Simulation summary

According to DD-r2SCAN + one-dimensional multiphonon theory with HSE06 coupling, H_{i} in HfO2 [Pca2_1, No. 29] (net spin 1 μB at charge 0 and 0 μB at charge -1, in a metastable form at charge 0) (remark: one charge is never the lowest (negative U); from an extrapolated curve; such values missed their lab check badly, and real capture can be far faster) has a direct multiphonon electron capture cross-section at room temperature, charge state 0 of 7.9e-18 cm².